{"compound": "NH₄AuWSe₄", "space_group": "I4̄, tetragonal", "method": "r2SCAN+rVV10", "nearest neighbours (N–H) [Å]": 1.03, "nearest neighbours (W–Se) [Å]": 2.35, "nearest neighbours (Au–Se) [Å]": 2.59}
{"compound": "Ag₄La₃Si₄", "space_group": "Immm, orthorhombic", "method": "r²SCAN", "nearest neighbours (Si–Si) [Å]": 2.38, "nearest neighbours (Ag–Si) [Å]": 2.49, "nearest neighbours (La–Si) [Å]": 3.25, "nearest neighbours (La–Ag) [Å]": 3.26}
{"compound": "Pd₄BaAs₆", "space_group": "C2/c, monoclinic", "method": "r²SCAN", "nearest neighbours (As–As) [Å]": 2.43, "nearest neighbours (Pd–As) [Å]": 2.45, "nearest neighbours (Ba–Pd) [Å]": 2.97}
{"compound": "Sr4P2Te", "space_group": "Fd-3m", "method": "r2SCAN+rVV10", "nearest neighbours (Sr–P) [Å]": 3.04, "nearest neighbours (Sr–Te) [Å]": 3.22}
{"compound": "AuAgPt₂Mg₄", "space_group": "R3̄m, rhombohedral", "method": "r²SCAN", "nearest neighbours (Mg–Au) [Å]": 2.76, "nearest neighbours (Mg–Pt) [Å]": 2.76, "nearest neighbours (Mg–Ag) [Å]": 2.78}
{"compound": "Ga₅Co₂Zr", "space_group": "I4/mmm, tetragonal", "method": "r²SCAN", "nearest neighbours (Co–Ga) [Å]": 2.37, "nearest neighbours (Zr–Ga) [Å]": 2.79}
{"compound": "Ba3B2S6", "space_group": "C2/m", "method": "r2SCAN+rVV10", "nearest neighbours (B–S) [Å]": 1.81, "nearest neighbours (Ba–S) [Å]": 3.08}
{"compound": "Fr2NaEuCl6", "space_group": "Fm-3m", "method": "r2SCAN+rVV10", "nearest neighbours (Eu–Cl) [Å]": 2.67, "nearest neighbours (Na–Cl) [Å]": 2.72, "nearest neighbours (Fr–Cl) [Å]": 3.81}